At the PBEsol level, Si<sub>7</sub>C<sub>4</sub>Ge<sub>3</sub> [#160] (biaxial ε<sub>∥</sub> = -2.25%, (0001) plane) shows a N(E) within ~0.4 eV of E<sub>F</sub> of 0.250 states/eV per atom.